Simulation summary

tetragonal copper(I) phosphate (space group No. 121), conduction electrons by HSE06 + spin-orbit coupling → Seebeck coefficient at 600 K (doping 1e+18 per cm³) -477 μV/K, Seebeck coefficient at 600 K (doping 1e+19 per cm³) -282 μV/K, Seebeck coefficient at 600 K (doping 1e+20 per cm³) -112 μV/K
monoclinic barium triflate (space group No. 15), mobile holes (h⁺) by r²SCAN + spin-orbit coupling (remark: The holes are so heavy that they may hop rather than move in bands, which the calculation assumes) → Seebeck coefficient at 600 K (doping 1e+18 per cm³) 805 μV/K, Seebeck coefficient at 600 K (doping 1e+19 per cm³) 606 μV/K, Seebeck coefficient at 600 K (doping 1e+20 per cm³) 408 μV/K, Seebeck coefficient at 600 K (doping 1e+21 per cm³) 206 μV/K
Al2Se5 (space group C2/m), electrons by HSE06 + spin-orbit coupling → Seebeck coefficient at 600 K (doping 1e+18 per cm³) -566 μV/K, Seebeck coefficient at 600 K (doping 1e+19 per cm³) -370 μV/K, Seebeck coefficient at 600 K (doping 1e+20 per cm³) -189 μV/K, Seebeck coefficient at 600 K (doping 1e+21 per cm³) -34 μV/K
rhombohedral arsenic triselenide (space group No. 166), conduction electrons by r²SCAN + spin-orbit coupling (remark: The undoped crystal's own electrons and holes change the coefficient by 10 μV/K or more up to 10¹⁸ per cm³ at 600 K and up to 10¹⁹ at 900 K, and the second set's often at heavier doping and lower temperature too. Those values hang on the gap, and on giving electrons and holes the same relaxation time. r2SCAN usually makes a gap too narrow. HSE06 gives these bands a gap of 0.74 eV) → Seebeck coefficient at 600 K (doping 1e+18 per cm³) -436 μV/K, Seebeck coefficient at 600 K (doping 1e+19 per cm³) -323 μV/K, Seebeck coefficient at 600 K (doping 1e+20 per cm³) -167 μV/K, Seebeck coefficient at 600 K (doping 1e+21 per cm³) -89 μV/K
langasite-type BTGS, conduction electrons by HSE06 + spin-orbit coupling → Seebeck coefficient at 600 K (doping 1e+18 per cm³) -549 μV/K, Seebeck coefficient at 600 K (doping 1e+19 per cm³) -353 μV/K, Seebeck coefficient at 600 K (doping 1e+20 per cm³) -176 μV/K, Seebeck coefficient at 600 K (doping 1e+21 per cm³) -62 μV/K
monoclinic BaIn2F8 (space group No. 12), mobile holes (h⁺) by HSE06 + spin-orbit coupling (remark: The holes are so heavy that they may hop rather than move in bands, which the calculation assumes) → Seebeck coefficient at 600 K (doping 1e+18 per cm³) 796 μV/K, Seebeck coefficient at 600 K (doping 1e+19 per cm³) 598 μV/K, Seebeck coefficient at 600 K (doping 1e+20 per cm³) 399 μV/K, Seebeck coefficient at 600 K (doping 1e+21 per cm³) 197 μV/K
β-strontium disilicide (space group No. 141), mobile holes (h⁺) by r²SCAN + spin-orbit coupling (remark: The undoped crystal's own electrons and holes change the coefficient by 10 μV/K or more up to 10²¹ per cm³ at 300 K, up to 10²¹ at 600 K and up to 10²¹ at 900 K, and the second set's often at heavier doping and lower temperature too. Those values, of which some even have their sign reversed, hang on the overlap, and on giving electrons and holes the same relaxation time. r2SCAN can close a real gap. HSE06 gives these bands no gap) → Seebeck coefficient at 600 K (doping 1e+18 per cm³) -2 μV/K, Seebeck coefficient at 600 K (doping 1e+19 per cm³) -2 μV/K, Seebeck coefficient at 600 K (doping 1e+20 per cm³) -2 μV/K, Seebeck coefficient at 600 K (doping 1e+21 per cm³) 0 μV/K
tetragonal AgCuHgSnS4 (space group No. 82), conduction electrons by HSE06 + spin-orbit coupling → Seebeck coefficient at 600 K (doping 1e+18 per cm³) -314 μV/K, Seebeck coefficient at 600 K (doping 1e+19 per cm³) -142 μV/K, Seebeck coefficient at 600 K (doping 1e+20 per cm³) -49 μV/K